Compound & Theory & Shortest distance across [Å] & Interface dipole [eV] \\
\hline
fcc Au(111)/orthorhombic GeAsSe(001) & r2SCAN+rVV10 & 2.67 & 0.831 \\